compound & symmetry & system & theory & local magnetic moment on Mo [Bohr magnetons] \\
\hline
Ir & Fm-3m & solute Mo on the (111) surface, unreconstructed, with the B step (close-packed, with a triangular microfacet), on the vicinal (332) surface with terraces 12.5 Å wide, one Mo per 8.1 Å of step, with Mo as an adatom on the terrace, in an hcp hollow & PBEsol & 0.0 \\